Computed values

compound	symmetry	system	theory	remark	highest phonon wavenumber at q = 0 (without LO–TO splitting) [cm⁻¹]	observed
NbFeSb	F-43m	-	r²SCAN	without LO-TO splitting	264	-
AlYO3	P3m1	-	SevenNet-l3i5 (machine-learned potential)	without LO-TO splitting	743	-
Ga<sub>2</sub>AlAs<sub>3</sub>	Imm2	uniaxial [010] strain of +1.6%	r²SCAN	without LO-TO splitting	357	-
Cu<sub>2</sub>ScGaO<sub>4</sub>	P-3m1	-	GGA-PBE	without LO-TO splitting	713	-
GaScO<sub>3</sub>	I4/mcm	-	GGA-PBE	without LO-TO splitting	957	-
FeNi3AgAl3	P4mm	-	PET-OMat-S (machine-learned potential)	without LO-TO splitting	345	-
TiO<sub>2</sub>	Pnma	under +1.5% shear between [100] and [010]	GGA-PBEsol	without LO-TO splitting	1007	unstrained TiO2 (rutile, P42/mnm): highest zone-centre phonon = 826 cm⁻¹ (single crystal, B2g mode)
ScTaO<sub>4</sub>	P-4m2	-	GGA-PBE	without LO-TO splitting	663	-